First-principles data

Q: What does HSE give for RbLiBeF4 (space group P63, no. 173)?
A: The calculated direct band gap is 9.34 eV.